Simulation summary

| Formula | Space group | Theory | d_NN(Ge–S) [angstrom] | d_NN(Tl–S) [angstrom] |
|---|---|---|---|---|
| Tl2GeS3 | C2/m | r2SCAN+rVV10 | 2.18 | 3.10 |